crystal & system & theory & remark & Hf 4f7/2 binding energy shift relative to the substrate peak [eV] \\
\hline
hydroxylated monoclinic HfO2(-111), with 2.3 terminal OH and 2.3 bridging OH per nm² & surface Hf atom (bonded to 6 O, and to O of the adsorbate; 1.6 Å below the adsorbate-free surface's top heavy atom; one of 2 alike) beside the adsorbed product of the step O-H* + Hf(OMe)4 → O-Hf(OMe)3* + MeOH, coverage 0.76 per nm² & HSE06 ΔSCF on r²SCAN+rVV10 geometries & its lab check passed, but had no case like this; the product may have lower forms; less sure for a transition metal in a compound & 0.18 \\